hydrogen at a Σ7 (0001) twist boundary in hexagonal close-packed ruthenium, interstitial, 0.75 solute atoms per nm² by DFT (r2SCAN) => nearest-neighbor H-Ru distance (shortest) 2.01 Å, Bader partial charge on the H solute -0.24 e, solute-induced expansion normal to the boundary (relative to the clean boundary) 0.01 Å
tetragonal (P42/nmc) ZrO2 with Ti on 12.5% of the cation sites, stress-free, one quasi-random Zr28Ti4O64 cell by r2SCAN+rVV10 (remark: this method missed its lab check) => mean static k value at fixed strain 49.7, smallest principal component of the clamped static dielectric tensor 19.2, intermediate principal component of the static permittivity tensor (clamped) 60.8, largest eigenvalue of the static dielectric tensor at fixed strain 69.2
gas-phase reaction BiH2I → BiH + HI by transition-state theory on r2SCAN-D4//ωB97M-V (remark: not checked against measurements; the products need a change of spin) => log10 of the high-pressure-limit rate constant in s⁻¹ at 200 °C 0.5, log10 of the high-pressure-limit rate constant in s⁻¹ at 300 °C 2.8, log10 of the high-pressure-limit rate constant in s⁻¹ at 400 °C 4.5
clean monoclinic HfO₂(-111) surface, F atom (bonded to C; one of 3 alike) of intact adsorbed CF4, coverage 0.76 per nm² by PBEsol ΔSCF on r2SCAN+rVV10 geometries (remark: not checked against measurements) => F 1s binding energy shift relative to F bonded to C in gas-phase CF₄ -0.26 eV